First-principles data

Q: What does r2SCAN molecular dynamics give for the recoil ejection of InCl from the surface of rearranged amorphous InGaZnO4 with OH, then modified by adding 0.9 HCl per nm² (COM kick to InCl along the outward normal, 5 In-O bonds to slab, group's In at depth 1.94 Å from topmost atom, A_cell = 1.16 nm², T = 0 K) (remark: not checked against measurements; a learned potential made the glass)?
A: The estimated outward kinetic energy of the ejected InCl(OH)2 after a recoil of 10.63 eV is 1.02 eV and the estimated outward kinetic energy of the ejected InCl(OH)2 after a recoil of 11.69 eV is 1.99 eV.